DFT results

When MgNiRh4In2 (No. 123) is calculated with r²SCAN, the mean Bader charge on magnesium atoms is 1.61 e, the mean Bader charge on nickel atoms is 0.27 e, the mean Bader charge on rhodium atoms is -0.77 e and the mean Bader charge on indium atoms is 0.60 e. We ran r²SCAN+U on TlNpVO6 (C2) and found that its spontaneous magnetization is 0.071 T. When orthorhombic zirconium tungstate phosphate is calculated with r²SCAN, the electron effective mass m* is 3.40 mₑ. We ran r²SCAN+rVV10 on La4Sb3Se (No. 13) and found that its electric field gradient Vzz at Se is 0.86 ×10²¹ V/m² and its EFG asymmetry (Se) is 0.85.